EuCuO2 (R-3m), (0001) surface, ending in half a plane of Cu over O by r²SCAN → E_surf 1.31 J/m2
Y2(CN2)3 (R-3c), (11-20) surface, ending in CN2 (out of CN4) over 2 N (out of CN4) and 2 C by r²SCAN → E_surf 0.73 J/m2